Calculated properties

rev-vdW-DF2 run on low-cristobalite SiO2(101) (single-silanol coverage: 4.9 nm⁻²), band of the Si-O stretch of OH bonded to Mg and Si (one mode per cell) at the reacting site after the step Mg-O-H* + Hf(NMe2)4 → Mg-O-Hf(NMe2)3* + HNMe2 (earlier: MgCp2 binds at O-H and loses Cp as CpH, then H2O replaces the grafted group's Cp with OH, releasing CpH), in-plane cell area of 1.6 nm² (remark: the product may have lower forms) finished: mean length of the stretching bonds = 1.683 Å